{"compound": "Pd3Si", "space_group": "Pnma", "system": "no spin", "method": "DFT-r2SCAN", "calculated band gap [eV]": 0.00}
{"compound": "Zn16AsO15", "space_group": "Cm", "method": "B3LYP", "volume [Å³ per atom]": 12.8}
{"compound": "Ti8Sb(301) surface", "space_group": "I4/mmm", "method": "DFT-r2SCAN", "work function [eV]": 4.38}
{"compound": "ZnAlON", "space_group": "Pmn21", "method": "DFT-r2SCAN", "electronic permittivity by r2SCAN": 4.09}
{"compound": "Ni3MgGdB", "space_group": "P6/mmm", "method": "r2SCAN+rVV10", "largest atomic moment [μB]": 7.15, "magnetisation [T]": 1.03, "size of the spin polarisation at Fermi level [%]": 25, "lead of parallel spins over the best other order [meV per magnetic atom]": 18}
{"compound": "LuYO4", "space_group": "Cm", "method": "DFT-r2SCAN", "net moment [μB per atom]": 0.00}
{"compound": "Mn4TlS8", "space_group": "R-3m", "method": "DFT-r2SCAN", "shear modulus [GPa]": 16, "Young's modulus [GPa]": 39}
{"compound": "MnKRbCl4", "space_group": "P21/m", "method": "r2SCAN+U+rVV10", "elongation of the equilibrium shape": 1.278, "flatness of the equilibrium shape": 1.01, "share of the equilibrium shape on its main form of face [%]": 35, "mean surface energy of the equilibrium shape [J/m²]": 0.18, "formation energy of a 5 nm particle [eV per atom]": -1.929, "sphericity of the equilibrium shape": 0.88}
{"compound": "Ca48Ge7SiO64", "space_group": "Fm-3m", "method": "DFT-r2SCAN", "net moment [μB per atom]": 0.00}
{"compound": "MoNbTi(113) surface", "space_group": "Fmm2", "method": "DFT-r2SCAN", "surface energy [J/m²]": 2.32}
{"compound": "Ag2CuSbTe4", "space_group": "I-42m", "system": "neutral Te vacancy", "method": "r2SCAN+rVV10", "change of the net moment by a vacancy [μB]": 0.00}
{"compound": "Hg3CaSe4", "space_group": "P-43m", "method": "r2SCAN+rVV10", "energy of formation [eV per atom]": -0.64}
{"compound": "TiZnCu2Se4", "space_group": "Pmn21", "system": "neutral vacancy on the copper sublattice, Cu-rich regime", "method": "DFT-r2SCAN", "defect formation energy [eV]": 0.59}
{"compound": "Li2WO6Te", "space_group": "P21/c", "method": "DFT-HSE06", "calculated least direct gap [eV]": 4.88}
{"compound": "Cu7Pt2", "space_group": "Fmmm", "method": "RPBE", "adsorption energy of OOH by RPBE [eV]": 3.63}
{"compound": "SrO2", "space_group": "I4/mmm", "method": "r2SCAN+rVV10", "elongation of the equilibrium shape": 1, "flatness of the equilibrium shape": 1.64, "share of the equilibrium shape on its main form of face [%]": 55, "mean surface energy of the equilibrium shape [J/m²]": 0.634, "formation energy of a 5 nm particle [eV per atom]": -2.081}
{"compound": "Sn2AsTe4", "space_group": "C2/m", "method": "r2SCAN+rVV10", "volume [Å³ per atom]": 31.1}
{"compound": "OsZrP", "space_group": "P-62m", "method": "r2SCAN+rVV10", "energy of formation [eV per atom]": -1.02}
{"compound": "magnetoplumbite-type Fe12BaO19", "method": "r2SCAN+U", "density [g/cm³]": 5.26, "energy above competing phases [meV/atom]": 0, "measured": "density 5.3 g/cm³ (magnetoplumbite, 298 K)"}
{"compound": "BeCd4Se5", "space_group": "I-4", "method": "HSEsol", "energy of formation [eV per atom]": -0.76}
{"compound": "Cu3Sr6N5", "space_group": "P42mc", "system": "hydrogen interstitial", "method": "DFT-r2SCAN", "volume that one added H atom takes up [Å³]": 9.4, "change of the cell's net moment with one H atom added [μB]": 0.93}
{"compound": "Th5AsSe4", "space_group": "Immm", "method": "DFT-r2SCAN", "net moment [μB per atom]": 0.00}
{"compound": "wurtzite MgSe", "space_group": "P63mc", "method": "r2SCAN+rVV10", "shear modulus [GPa]": 17, "Young's modulus [GPa]": 45}
{"compound": "zinc-blende BiGa", "method": "r2SCAN+rVV10", "shear modulus [GPa]": 24, "Young's modulus [GPa]": 61}
{"compound": "ordered Hf0.25Ti0.75N", "space_group": "Cmmm", "method": "DFT (LDA)", "density [g/cm³]": 8.14, "energy above competing phases [meV/atom]": 32, "states at Fermi level [per eV per atom]": 0.40}
{"compound": "NiCoAs2", "space_group": "P-3m1", "method": "DFT-PBEsol", "density [g/cm³]": 8.21, "energy above competing phases [meV/atom]": 41, "states at Fermi level [per eV per atom]": 0.63}
{"compound": "Ga2Mn3O8", "space_group": "C2/m", "method": "r2SCAN+U+rVV10", "bulk modulus [GPa]": 129}
{"compound": "Ni6NbSc(0001) surface", "space_group": "P63/mmc", "system": "slab: large", "method": "RPBE", "adsorption energy of H by RPBE [eV]": -0.743, "adsorption energy of CO by RPBE [eV]": -1.91, "adsorption energy of H less that of CO by RPBE [eV]": 1.17}
{"compound": "Al10Si2O19", "space_group": "Pm", "system": "gap: HSE06", "method": "the Bethe-Salpeter equation (on r2SCAN's bands)", "binding energy of the lowest singlet exciton by the Bethe-Salpeter equation [eV]": 0.667, "separation of the lowest singlet from the first that isn't dark [meV]": 172}
{"compound": "ZnMgSi2As4", "space_group": "I-4", "system": "zinc-site sodium", "method": "the study of a defect (r2SCAN, against HSE06's band edges, with one trapped carrier's self-interaction removed)", "defect's formation energy in mid-gap, under the growth that favours it [eV]": 0.73, "defect's formation energy in mid-gap on its cheapest site, under the growth that favours it [eV]": 0.73}
{"compound": "WMnMg2O6", "space_group": "R3", "method": "r2SCAN+U+rVV10", "energy of formation [eV per atom]": -2.56}
{"compound": "In2Eu4N(101) surface", "space_group": "I41/amd", "method": "DFT-r2SCAN", "work function [eV]": 2.54}